r2SCAN run on orthorhombic DyCoSi (Pnma, #62) finished: formation energy = -0.69 eV per atom
r2SCAN run on Mn3Fe2Si3 (P63/mcm) finished: shear modulus = 91 GPa, Young's modulus = 229 GPa
derived from HSE06, and from the study of self-trapping (r2SCAN, with the carrier's self-interaction removed), with any spin-orbit correction run on Rb2TeO4 (C2/m) finished: calculated band gap, with any spin-orbit shift, less the depth of the self-trapped hole's level = 2.09 eV
r2SCAN run on trigonal Sc₈B₈N₃Cl (P3m1, #156) finished: flatness of the equilibrium shape = 3.33, share of the equilibrium shape on its main form of face = 62 %, mean surface energy of the equilibrium shape = 1.28 J/m², formation energy of a 5 nm particle = -1.195 eV per atom
HSEsol run on triclinic Ag₁₅Cd₈ZnAlGe₇Se₃₂ (P1, #1) finished: net magnetic moment = 0.00 μB per atom
r2SCAN+rVV10 run on Ba2PdH4 (Pnma), (001) surface finished: surface energy = 0.65 J/m²
r2SCAN run on trigonal K₄Li₃Tl₂Ga₃F₁₈ (P-3m1, #164) finished: net magnetic moment = 0.00 μB per atom
r2SCAN run on orthorhombic NiCu₄Zn (Pmma, #51) finished: density = 9.11 g/cm³, energy above competing phases = 19 meV/atom, cohesive energy = 3.68 eV/atom, states at Fermi level = 0.29 per eV per atom